Computed values

Ni3V2O8 (Cmce), Hf substituting for V, 1 in 4 / DFT-r2SCAN / net spin moment of the cell 11 μB / largest spin moment on one atom 1.633 μB
(110) orthorhombic ScInMnSe3 surface (Cmcm), film thickness 7.4 Å / DFT-r2SCAN (remark: not the ground state) / electron affinity 4.5 eV
cubic CaF2 (Fm-3m), substitutional O on the F site, doped with 6.25% oxygen / DFT-r2SCAN / lattice constant a 5.453 Å / mean distance from the doped site to its 4 nearest neighbours 2.385 Å / change in volume per atom 0.741 %
trigonal TaWSSe3 (P3m1), neutral W vacancy defect (next to 6 Se), 36-atom host supercell, chemical potentials taken from the elemental phases / MACE-MPA-0 (machine-learned potential) (remark: doubtful: it includes the strain energy of another functional's geometry) / formation energy 3.0 eV